DFT results

Ga2NAs [P3m1], on the lattice of Ga2NP by DFT-LDA => density of electronic states g(E) within roughly 0.2 eV on either side of the Fermi level 0.125 states/eV per atom